Relaxed structures from a DFT study of B substituting for Si at the metastable form of the coincidence interface of C54 TiSi2(001) with N-terminated TiN(111)

They can include metastable forms and reference structures, such as a clean host or a free molecule. Learned potentials proposed many of the starting structures, and made any amorphous part.

A periodic cell (BN76Si79Ti97), relaxed in r2SCAN with the first 59 atoms held:
253
Lattice="11.873 4.1324 0 2.3153 12.3972 0 0.2345 0.0124 21.0248" pbc="T T T"
Ti 6.356 7.856 17.347
Ti 3.435 8.077 17.347
Ti 5.11 10.427 17.323
Ti 6.681 12.847 17.29
Ti 1.513 0.639 17.364
Ti 5.979 2.877 17.383
Ti 3.102 3.053 17.412
Ti 10.534 5.026 17.408
Ti 7.616 5.262 17.356
Ti 4.733 5.464 17.391
Ti 12.098 7.407 17.391
Ti 9.21 7.651 17.359
Ti 10.799 10.035 17.421
Ti 7.928 10.238 17.39
Ti 2.23 10.663 17.45
Ti 9.538 12.677 17.424
Ti 11.206 15.053 17.409
Ti 1.791 5.681 17.458
Ti 12.423 12.433 17.457
N 4.486 2.087 18.432
N 7.726 6.929 18.438
N 1.609 2.26 18.488
N 6.113 4.529 18.548
N 10.602 6.675 18.456
N 1.984 7.333 18.47
N 6.452 9.472 18.51
N 5.291 12.108 18.544
N 3.703 9.65 18.623
N 10.833 11.763 18.592
N 7.948 11.984 18.611
N 9.711 14.342 18.601
N 14.264 16.41 18.648
N 9.004 4.4 18.669
N 12.093 9.033 18.698
N 9.258 9.31 18.657
N 12.606 14.183 18.709
N 4.814 7.095 19.03
N 3.217 4.712 19.062
Si 6.618 12.36 19.894
Si 4.128 8.533 19.989
Ti 9.077 11.016 20.009
Ti 4.155 11.219 19.973
Si 8.97 5.514 20.142
Si 1.839 1.852 20.22
Ti 4.311 2.91 20.194
Si 4.253 5.746 20.193
Ti 6.744 7.011 20.166
Ti 11.431 7.12 20.215
Si 9.136 8.355 20.225
Si 6.536 9.832 20.239
Si 9.004 14.188 20.235
Ti 11.276 15.274 20.156
Si 6.627 4.293 20.251
Si 11.645 4.557 20.297
Si 11.561 9.672 20.328
Si 11.361 12.067 20.288
Si 13.204 13.62 20.29
Si 1.997 4.238 20.426
Ti 1.834 7.019 20.368
Ti 2.797 9.057 1.212
Si 7.557 11.787 1.217
Ti 5.247 13.235 1.195
Ti 9.938 13.187 1.244
Ti 9.985 4.943 1.299
Ti 5.23 4.983 1.295
Si 5.197 7.703 1.306
Ti 7.585 9.059 1.263
Si 5.214 10.567 1.287
Si 2.769 11.766 1.299
Si 5.27 2.241 1.371
Si 0.552 2.259 1.431
Si 7.565 3.534 1.361
Si 2.89 3.579 1.403
Si 2.916 6.33 1.377
Si 7.68 6.363 1.373
Si 9.949 7.64 1.416
Si 9.979 10.419 1.356
Si 12.349 14.667 1.353
Ti 12.398 9.079 1.466
Si 12.278 11.753 1.516
Si 2.884 2.173 3.434
Si 5.23 3.557 3.449
Si 5.286 6.368 3.445
Ti 5.218 9.105 3.404
Si 7.625 10.488 3.424
Si 5.184 11.828 3.415
Ti 7.594 13.198 3.399
Ti 0.496 0.786 3.469
Si 9.961 3.559 3.514
Ti 7.632 4.935 3.488
Ti 2.857 4.959 3.502
Si 10.028 6.322 3.525
Si 2.805 7.711 3.457
Si 7.616 7.688 3.49
Ti 9.985 9.067 3.524
Si 2.897 10.466 3.459
Si 9.925 11.805 3.454
Ti 12.338 13.235 3.512
Si 10.011 14.589 3.451
Si 12.317 7.659 3.55
Si 12.391 10.475 3.579
Si 4.083 1.516 5.515
Si 6.372 8.328 5.509
Ti 1.719 2.892 5.625
Ti 6.46 2.905 5.576
Si 4.116 4.291 5.577
Si 8.871 4.274 5.638
Si 6.393 5.573 5.598
Ti 4.041 7.032 5.59
Si 4.013 9.719 5.601
Si 8.796 9.849 5.572
Ti 6.402 11.141 5.627
Si 4.073 12.561 5.558
Si 8.801 12.612 5.593
Ti 13.548 15.264 5.648
Si 1.644 5.588 5.669
Si 11.2 5.594 5.672
Ti 8.812 7.018 5.686
Si 1.721 8.418 5.659
Si 11.166 8.394 5.711
Ti 11.138 11.155 5.663
Si 11.108 13.871 5.668
Si 7.398 9.17 7.478
Si 3.922 5.591 7.64
Si 6.603 12.815 7.642
Si 1.825 1.48 7.651
Ti 4.096 2.937 7.705
Ti 6.361 6.929 7.678
Ti 4.158 11.149 7.652
Ti 8.817 11.194 7.74
Si 11.386 4.23 7.827
Ti 1.652 6.951 7.771
Ti 11.258 6.952 7.808
Si 4.126 8.319 7.824
Si 11.248 9.671 7.798
Si 11.154 12.546 7.811
Si 8.82 13.953 7.799
Ti 11.15 15.294 7.811
Si 1.676 4.222 7.921
Si 6.496 4.284 7.852
Si 8.821 5.593 7.855
Si 13.394 13.856 7.853
B 6.478 10.914 8.011
Si 9.391 9.214 9.413
Si 8.161 7.161 9.49
Si 3.223 9.757 9.497
Si 5.716 8.02 9.789
Si 5.62 10.874 9.788
Ti 1.378 0.47 9.883
Ti 4.965 5.432 9.899
Ti 10.385 5.03 10.028
Si 9.416 11.846 10.037
Ti 12.443 12.509 10.045
Ti 6.026 2.828 10.06
Si 3.197 3.102 10.069
Si 1.749 5.768 10.096
Si 12.091 7.414 10.152
Si 11.192 15.073 10.29
N 6.189 9.472 10.751
N 1.666 2.421 10.931
N 3.158 4.753 10.913
N 4.426 2.222 11.148
N 4.901 7.114 11.096
N 12.343 8.999 11.051
N 10.859 11.766 11.099
N 5.201 12.059 11.05
N 11.824 4.121 11.158
N 8.997 4.226 11.237
N 6.112 4.488 11.181
N 10.743 6.723 11.182
N 7.797 6.941 11.201
N 1.877 7.247 11.167
N 9.395 9.332 11.192
N 3.461 9.679 11.214
N 8.153 11.93 11.236
N 12.447 14.134 11.225
N 9.758 14.367 11.195
Ti 3.049 1.353 12.341
Ti 7.88 8.596 12.339
Ti 6.607 11.219 12.329
Ti 7.48 3.656 12.445
Ti 9.149 5.984 12.364
Ti 6.278 6.163 12.359
Ti 3.32 6.444 12.352
Ti 10.71 8.363 12.383
Ti 4.911 8.778 12.36
Ti 2.015 8.981 12.385
Ti 12.241 10.751 12.425
Ti 3.642 11.39 12.351
Ti 8.169 13.597 12.359
Ti 12.76 15.744 12.445
Ti 4.61 3.83 12.48
Ti 1.754 4.028 12.502
Ti 12.017 5.727 12.472
Ti 9.478 10.955 12.468
Ti 10.986 13.38 12.501
N 1.522 0.659 13.622
N 5.99 2.866 13.648
N 3.11 3.051 13.641
N 4.724 5.489 13.626
N 1.839 5.683 13.642
N 12.121 7.434 13.646
N 9.222 7.653 13.614
N 6.339 7.861 13.581
N 3.432 8.056 13.621
N 7.935 10.238 13.612
N 5.07 10.441 13.574
N 6.689 12.849 13.608
N 10.517 5.036 13.654
N 7.641 5.271 13.66
N 10.829 10.013 13.69
N 2.198 10.644 13.662
N 12.417 12.399 13.668
N 9.547 12.648 13.69
N 11.198 15.041 13.702
Ti 7.71 6.92 14.844
Ti 4.845 7.105 14.849
Ti 8.062 11.906 14.839
Ti 5.169 12.1 14.822
Ti 4.479 2.157 14.865
Ti 1.625 2.35 14.888
Ti 9.018 4.308 14.896
Ti 6.109 4.531 14.925
Ti 3.237 4.744 14.913
Ti 10.63 6.708 14.893
Ti 1.956 7.301 14.921
Ti 12.219 9.086 14.908
Ti 9.331 9.319 14.874
Ti 6.448 9.51 14.862
Ti 3.576 9.717 14.862
Ti 12.58 14.063 14.932
Ti 9.683 14.321 14.921
Ti 14.196 16.462 14.921
Ti 10.954 11.691 14.966
N 2.992 1.402 16.1
N 7.509 3.584 16.144
N 4.599 3.809 16.149
N 12.005 5.74 16.132
N 9.125 5.976 16.132
N 6.211 6.185 16.132
N 10.719 8.385 16.143
N 7.823 8.58 16.102
N 4.959 8.767 16.087
N 6.572 11.171 16.067
N 3.706 11.37 16.136
N 8.181 13.595 16.108
N 1.733 4.018 16.157
N 3.336 6.39 16.167
N 2.071 8.992 16.163
N 12.326 10.75 16.196
N 9.423 10.987 16.171
N 11.058 13.377 16.178
N 12.71 15.74 16.17

A periodic cell (BN76Si79Ti97), relaxed in r2SCAN with the first 59 atoms held:
253
Lattice="11.873 4.1324 0 2.3153 12.3972 0 0.2345 0.0124 21.0248" pbc="T T T"
Ti 6.356 7.856 17.347
Ti 3.435 8.077 17.347
Ti 5.11 10.427 17.323
Ti 6.681 12.847 17.29
Ti 1.513 0.639 17.364
Ti 5.979 2.877 17.383
Ti 3.102 3.053 17.412
Ti 10.534 5.026 17.408
Ti 7.616 5.262 17.356
Ti 4.733 5.464 17.391
Ti 12.098 7.407 17.391
Ti 9.21 7.651 17.359
Ti 10.799 10.035 17.421
Ti 7.928 10.238 17.39
Ti 2.23 10.663 17.45
Ti 9.538 12.677 17.424
Ti 11.206 15.053 17.409
Ti 1.791 5.681 17.458
Ti 12.423 12.433 17.457
N 4.486 2.087 18.432
N 7.726 6.929 18.438
N 1.609 2.26 18.488
N 6.113 4.529 18.548
N 10.602 6.675 18.456
N 1.984 7.333 18.47
N 6.452 9.472 18.51
N 5.291 12.108 18.544
N 3.703 9.65 18.623
N 10.833 11.763 18.592
N 7.948 11.984 18.611
N 9.711 14.342 18.601
N 14.264 16.41 18.648
N 9.004 4.4 18.669
N 12.093 9.033 18.698
N 9.258 9.31 18.657
N 12.606 14.183 18.709
N 4.814 7.095 19.03
N 3.217 4.712 19.062
Si 6.618 12.36 19.894
Si 4.128 8.533 19.989
Ti 9.077 11.016 20.009
Ti 4.155 11.219 19.973
Si 8.97 5.514 20.142
Si 1.839 1.852 20.22
Ti 4.311 2.91 20.194
Si 4.253 5.746 20.193
Ti 6.744 7.011 20.166
Ti 11.431 7.12 20.215
Si 9.136 8.355 20.225
Si 6.536 9.832 20.239
Si 9.004 14.188 20.235
Ti 11.276 15.274 20.156
Si 6.627 4.293 20.251
Si 11.645 4.557 20.297
Si 11.561 9.672 20.328
Si 11.361 12.067 20.288
Si 13.204 13.62 20.29
Si 1.997 4.238 20.426
Ti 1.834 7.019 20.368
Ti 2.796 9.063 1.213
Si 7.557 11.793 1.229
Ti 5.247 13.245 1.193
Ti 9.985 4.947 1.303
Ti 5.23 4.989 1.303
Si 5.198 7.706 1.316
Ti 7.587 9.063 1.256
Si 5.213 10.569 1.286
Si 2.768 11.774 1.298
Ti 9.939 13.195 1.251
Si 5.273 2.245 1.387
Si 0.553 2.266 1.432
Si 7.562 3.545 1.373
Si 2.888 3.583 1.41
Si 2.92 6.337 1.38
Si 7.684 6.365 1.383
Si 9.949 7.648 1.416
Si 9.977 10.427 1.355
Si 12.346 14.676 1.36
Ti 12.399 9.085 1.465
Si 12.282 11.761 1.517
Ti 5.223 9.109 3.416
Si 7.647 10.481 3.417
Si 5.158 11.845 3.39
Ti 7.58 13.196 3.432
Ti 0.482 0.801 3.474
Si 2.898 2.178 3.458
Si 5.224 3.568 3.467
Si 9.939 3.575 3.539
Ti 7.626 4.949 3.52
Ti 2.861 4.972 3.509
Si 10.03 6.336 3.519
Si 5.288 6.379 3.468
Si 2.807 7.724 3.461
Si 7.604 7.689 3.479
Ti 9.994 9.079 3.524
Si 2.877 10.476 3.455
Si 9.922 11.813 3.461
Ti 12.33 13.244 3.515
Si 10 14.6 3.465
Si 12.318 7.667 3.551
Si 12.392 10.481 3.575
Ti 6.398 11.183 5.536
Si 4.074 1.507 5.583
Ti 1.719 2.915 5.628
Ti 6.445 2.907 5.593
Si 4.114 4.295 5.59
Ti 4.037 7.057 5.603
Si 6.457 8.414 5.56
Si 4.004 9.739 5.566
Si 8.745 9.748 5.635
Ti 11.133 11.17 5.641
Si 4.069 12.569 5.551
Si 8.803 12.593 5.631
Si 8.86 4.314 5.699
Si 1.649 5.612 5.671
Si 6.373 5.605 5.655
Si 11.189 5.619 5.697
Ti 8.806 7.014 5.679
Si 1.707 8.426 5.66
Si 11.19 8.438 5.705
Si 11.087 13.877 5.672
Ti 13.54 15.275 5.662
Si 1.783 1.493 7.642
Si 3.961 5.603 7.648
Si 6.44 9.767 7.614
Ti 4.106 11.141 7.643
Ti 4.063 2.928 7.72
Si 11.358 4.255 7.828
Ti 1.708 6.992 7.781
Ti 6.407 7.02 7.763
Ti 11.158 7.052 7.834
Si 8.552 8.382 7.795
Si 11.39 9.822 7.801
Ti 8.73 11.134 7.771
Si 11.115 12.541 7.806
Si 6.447 12.578 7.777
Si 8.718 13.91 7.803
Ti 11.119 15.287 7.821
Si 1.664 4.231 7.923
Si 6.493 4.277 7.854
Si 4.175 8.367 7.854
Si 13.363 13.873 7.86
Si 8.719 5.687 8.015
Si 9.769 9.312 9.455
Si 3.216 9.765 9.506
B 7.536 6.824 9.678
Si 5.857 11.002 9.684
Ti 4.981 5.451 9.908
Si 5.746 8.082 9.863
Ti 3.756 12.832 9.871
Ti 10.404 5.03 10.034
Si 9.435 11.865 10.02
Ti 12.438 12.514 10.033
Ti 6.028 2.827 10.053
Si 3.195 3.097 10.079
Si 1.777 5.771 10.105
Si 12.081 7.429 10.154
Si 11.192 15.071 10.288
N 6.257 9.522 10.799
N 1.665 2.425 10.926
N 3.165 4.752 10.924
N 11.844 4.124 11.144
N 7.77 6.895 11.072
N 4.898 7.133 11.109
N 12.356 9.006 11.062
N 10.865 11.761 11.101
N 5.22 12.062 11.067
N 4.43 2.22 11.152
N 9.002 4.225 11.226
N 6.11 4.478 11.185
N 10.747 6.714 11.177
N 1.881 7.251 11.166
N 9.422 9.283 11.171
N 3.473 9.682 11.214
N 8.17 11.925 11.232
N 12.45 14.133 11.224
N 9.758 14.362 11.195
Ti 3.058 1.352 12.347
Ti 9.135 5.994 12.342
Ti 7.872 8.587 12.262
Ti 6.608 11.193 12.308
Ti 3.656 11.389 12.339
Ti 7.484 3.651 12.442
Ti 6.258 6.15 12.374
Ti 3.328 6.452 12.355
Ti 10.72 8.344 12.403
Ti 4.908 8.793 12.376
Ti 2.02 8.982 12.38
Ti 12.248 10.75 12.424
Ti 8.17 13.587 12.358
Ti 12.765 15.746 12.441
Ti 4.616 3.83 12.48
Ti 1.759 4.026 12.507
Ti 12.026 5.722 12.468
Ti 9.482 10.944 12.457
Ti 10.991 13.376 12.5
N 1.524 0.657 13.62
N 5.993 2.861 13.647
N 3.113 3.05 13.644
N 10.517 5.035 13.642
N 4.723 5.489 13.633
N 1.842 5.683 13.644
N 12.126 7.428 13.649
N 9.216 7.645 13.594
N 6.347 7.86 13.571
N 3.434 8.06 13.623
N 7.937 10.221 13.591
N 5.073 10.444 13.578
N 6.693 12.843 13.604
N 7.643 5.267 13.653
N 10.832 10.009 13.686
N 2.203 10.646 13.658
N 12.421 12.398 13.666
N 9.55 12.638 13.685
N 11.201 15.041 13.697
Ti 7.713 6.916 14.835
Ti 8.064 11.902 14.835
Ti 5.174 12.1 14.819
Ti 4.481 2.158 14.869
Ti 1.624 2.348 14.888
Ti 9.019 4.307 14.89
Ti 6.112 4.532 14.921
Ti 3.24 4.744 14.912
Ti 10.63 6.701 14.883
Ti 4.848 7.107 14.852
Ti 1.958 7.303 14.921
Ti 12.218 9.084 14.911
Ti 9.327 9.305 14.856
Ti 6.455 9.504 14.854
Ti 3.576 9.719 14.866
Ti 12.581 14.064 14.928
Ti 9.687 14.317 14.919
Ti 14.2 16.458 14.921
Ti 10.955 11.687 14.966
N 2.994 1.401 16.1
N 7.51 3.582 16.142
N 12.004 5.739 16.131
N 9.124 5.975 16.129
N 6.213 6.185 16.13
N 10.718 8.382 16.141
N 7.824 8.576 16.098
N 4.961 8.768 16.086
N 6.575 11.167 16.064
N 3.708 11.372 16.135
N 8.183 13.591 16.105
N 4.602 3.81 16.151
N 1.736 4.017 16.157
N 3.337 6.39 16.168
N 2.072 8.993 16.163
N 12.328 10.748 16.195
N 9.424 10.98 16.165
N 11.059 13.376 16.177
N 12.71 15.74 16.167

A periodic cell (BN76Si79Ti97), relaxed in r2SCAN with the first 59 atoms held:
253
Lattice="11.873 4.1324 0 2.3153 12.3972 0 0.2345 0.0124 21.0248" pbc="T T T"
Ti 6.356 7.856 17.347
Ti 3.435 8.077 17.347
Ti 5.11 10.427 17.323
Ti 6.681 12.847 17.29
Ti 1.513 0.639 17.364
Ti 5.979 2.877 17.383
Ti 3.102 3.053 17.412
Ti 10.534 5.026 17.408
Ti 7.616 5.262 17.356
Ti 4.733 5.464 17.391
Ti 12.098 7.407 17.391
Ti 9.21 7.651 17.359
Ti 10.799 10.035 17.421
Ti 7.928 10.238 17.39
Ti 2.23 10.663 17.45
Ti 9.538 12.677 17.424
Ti 11.206 15.053 17.409
Ti 1.791 5.681 17.458
Ti 12.423 12.433 17.457
N 4.486 2.087 18.432
N 7.726 6.929 18.438
N 1.609 2.26 18.488
N 6.113 4.529 18.548
N 10.602 6.675 18.456
N 1.984 7.333 18.47
N 6.452 9.472 18.51
N 5.291 12.108 18.544
N 3.703 9.65 18.623
N 10.833 11.763 18.592
N 7.948 11.984 18.611
N 9.711 14.342 18.601
N 14.264 16.41 18.648
N 9.004 4.4 18.669
N 12.093 9.033 18.698
N 9.258 9.31 18.657
N 12.606 14.183 18.709
N 4.814 7.095 19.03
N 3.217 4.712 19.062
Si 6.618 12.36 19.894
Si 4.128 8.533 19.989
Ti 9.077 11.016 20.009
Ti 4.155 11.219 19.973
Si 8.97 5.514 20.142
Si 1.839 1.852 20.22
Ti 4.311 2.91 20.194
Si 4.253 5.746 20.193
Ti 6.744 7.011 20.166
Ti 11.431 7.12 20.215
Si 9.136 8.355 20.225
Si 6.536 9.832 20.239
Si 9.004 14.188 20.235
Ti 11.276 15.274 20.156
Si 6.627 4.293 20.251
Si 11.645 4.557 20.297
Si 11.561 9.672 20.328
Si 11.361 12.067 20.288
Si 13.204 13.62 20.29
Si 1.997 4.238 20.426
Ti 1.834 7.019 20.368
Ti 2.792 9.061 1.21
Si 7.551 11.793 1.219
Ti 5.241 13.243 1.192
Ti 9.935 13.191 1.248
Ti 9.982 4.943 1.299
Ti 5.227 4.987 1.299
Si 5.195 7.706 1.306
Ti 7.583 9.061 1.252
Si 5.209 10.569 1.28
Si 2.764 11.769 1.294
Si 5.268 2.243 1.382
Si 0.548 2.267 1.432
Si 7.559 3.537 1.365
Si 2.887 3.586 1.406
Si 2.914 6.334 1.38
Si 7.678 6.36 1.373
Si 9.946 7.648 1.413
Si 9.974 10.423 1.355
Si 12.342 14.666 1.354
Ti 12.394 9.083 1.462
Si 12.277 11.757 1.516
Si 2.871 2.183 3.446
Ti 5.206 9.108 3.402
Si 7.625 10.487 3.4
Si 5.146 11.841 3.39
Ti 7.57 13.194 3.42
Ti 0.475 0.795 3.467
Si 5.212 3.567 3.46
Si 9.95 3.561 3.511
Ti 7.615 4.94 3.5
Ti 2.847 4.971 3.508
Si 10.021 6.33 3.514
Si 5.273 6.377 3.457
Si 2.794 7.723 3.459
Si 7.603 7.684 3.465
Ti 9.98 9.077 3.524
Si 2.871 10.474 3.453
Si 9.911 11.806 3.458
Ti 12.319 13.238 3.513
Si 9.99 14.592 3.46
Si 12.299 7.67 3.551
Si 12.378 10.479 3.574
Si 4.061 1.541 5.54
Si 6.441 8.399 5.518
Ti 6.389 11.189 5.536
Ti 1.694 2.919 5.626
Ti 6.433 2.899 5.59
Si 8.842 4.24 5.635
Si 4.101 4.298 5.586
Si 6.372 5.598 5.626
Ti 4.028 7.051 5.599
Si 3.99 9.738 5.565
Si 8.704 9.787 5.601
Ti 11.116 11.153 5.648
Si 4.058 12.572 5.558
Si 8.789 12.594 5.613
Si 1.625 5.611 5.671
Si 11.186 5.606 5.675
Ti 8.799 7.008 5.672
Si 1.692 8.417 5.661
Si 11.175 8.449 5.718
Si 11.071 13.847 5.669
Ti 13.524 15.262 5.657
Si 1.722 1.522 7.65
Si 3.929 5.598 7.649
Si 6.37 9.688 7.567
Ti 4.039 2.931 7.714
Ti 6.367 7.034 7.688
Ti 4.131 11.144 7.656
Si 6.348 12.694 7.676
Si 11.349 4.234 7.822
Si 6.454 4.274 7.846
Si 8.825 5.495 7.829
Ti 1.67 6.979 7.791
Ti 11.151 7.013 7.808
Si 4.104 8.373 7.837
Si 8.605 8.459 7.755
Ti 8.6 11.153 7.773
Si 11.094 12.518 7.795
Si 8.671 13.886 7.801
Ti 11.093 15.261 7.811
Si 1.648 4.248 7.917
Si 11.285 9.835 7.889
Si 13.345 13.845 7.868
Si 8.018 6.903 9.54
Si 9.546 9.715 9.528
Si 3.202 9.785 9.514
Si 5.918 10.979 9.685
Si 5.646 8.076 9.827
B 8.126 11.625 9.841
Ti 4.976 5.438 9.903
Ti 3.769 12.817 9.872
Ti 10.4 5.037 10.023
Ti 6.042 2.833 10.059
Si 3.2 3.091 10.082
Si 1.775 5.759 10.109
Si 12.1 7.423 10.149
Ti 12.354 12.436 10.108
Si 11.184 15.058 10.289
N 6.228 9.483 10.785
N 1.668 2.418 10.928
N 3.17 4.745 10.922
N 4.432 2.219 11.147
N 11.847 4.119 11.145
N 4.897 7.111 11.116
N 12.359 8.993 11.062
N 5.217 12.044 11.069
N 9.008 4.221 11.226
N 6.121 4.486 11.184
N 10.753 6.723 11.171
N 7.795 6.923 11.235
N 1.895 7.243 11.171
N 9.403 9.322 11.186
N 3.461 9.675 11.217
N 8.098 11.943 11.184
N 12.45 14.118 11.217
N 9.757 14.376 11.21
N 10.992 11.72 11.26
Ti 3.053 1.349 12.347
Ti 7.864 8.606 12.325
Ti 3.653 11.389 12.337
Ti 8.175 13.588 12.345
Ti 7.496 3.66 12.448
Ti 9.169 5.977 12.375
Ti 6.265 6.15 12.386
Ti 3.325 6.443 12.366
Ti 10.717 8.354 12.388
Ti 4.917 8.783 12.367
Ti 2.026 8.979 12.391
Ti 9.512 11.006 12.368
Ti 6.54 11.18 12.368
Ti 12.765 15.734 12.434
Ti 4.627 3.818 12.483
Ti 1.76 4.016 12.51
Ti 12.031 5.724 12.459
Ti 12.289 10.732 12.466
Ti 10.985 13.368 12.476
N 1.524 0.657 13.623
N 5.995 2.861 13.645
N 3.118 3.046 13.645
N 10.527 5.031 13.65
N 4.731 5.482 13.636
N 12.125 7.428 13.648
N 9.226 7.654 13.61
N 6.344 7.863 13.587
N 3.437 8.053 13.63
N 7.942 10.24 13.586
N 5.056 10.437 13.594
N 6.69 12.847 13.606
N 7.648 5.268 13.666
N 1.858 5.675 13.661
N 10.819 10.021 13.665
N 2.202 10.645 13.662
N 12.431 12.402 13.683
N 9.546 12.637 13.664
N 11.21 15.036 13.699
Ti 7.719 6.919 14.839
Ti 8.065 11.897 14.827
Ti 5.172 12.104 14.826
Ti 4.483 2.154 14.872
Ti 1.626 2.348 14.889
Ti 9.023 4.306 14.899
Ti 6.117 4.525 14.932
Ti 3.241 4.745 14.907
Ti 10.636 6.709 14.889
Ti 4.852 7.106 14.856
Ti 1.962 7.297 14.942
Ti 12.223 9.083 14.91
Ti 9.331 9.322 14.861
Ti 6.449 9.507 14.868
Ti 3.582 9.718 14.862
Ti 12.583 14.068 14.945
Ti 9.683 14.314 14.905
Ti 14.196 16.463 14.916
Ti 10.95 11.689 14.952
N 2.993 1.402 16.1
N 7.513 3.579 16.143
N 12.006 5.74 16.131
N 9.128 5.978 16.132
N 6.215 6.183 16.131
N 10.717 8.386 16.14
N 7.827 8.58 16.099
N 4.96 8.766 16.092
N 6.576 11.17 16.065
N 3.706 11.371 16.138
N 8.185 13.591 16.104
N 4.603 3.806 16.151
N 1.736 4.017 16.159
N 3.342 6.387 16.174
N 2.074 8.992 16.163
N 12.325 10.749 16.196
N 9.423 10.986 16.165
N 11.058 13.376 16.177
N 12.713 15.741 16.171
